Formula; Case; Theory; Remark; Result
surface obtained by adding 13.5 F atoms per nm² to pristine Si(100) with tilted dimers in p(2×2) order; one impact of a neutral 25 eV Ne atom, incident along the normal, aimed at a point 0.1 Å from the highest Si atom, on a line that passes 1.30 Å from F 0.8 Å above the top and 1.50 Å from F 0.6 Å above the top, slab at 0 K; RPBE molecular dynamics; "not checked against measurements; one trajectory, not a mean"; "max. Ne depth relative to the highest host atom (positive below, negative above) -1.08 Å; peak recoil energy among slab atoms 7.88 eV"
fluorinated (-111) surface of monoclinic HfO2 with 18.3 fluorine atoms per square nanometer; one impact of a neutral 25 eV Ne atom, incident along the normal, on a line that passes 1.14 Å from F 1.0 Å above the top and 1.30 Å from Hf 0.5 Å below the top, slab at 0 K; r2SCAN molecular dynamics; one trajectory, not a mean; "max. Ne depth relative to the highest host atom (positive below, negative above) 2.40 Å; closest-approach distance r_min of the projectile to any fluorine atom 1.48 Å; closest-approach distance r_min of the projectile to any hafnium atom 1.86 Å; closest-approach distance r_min of the projectile to any oxygen atom 1.61 Å; maximum recoil energy E_r,max of O slab atoms 3.44 eV; maximum recoil energy E_r,max of Hf slab atoms 1.45 eV"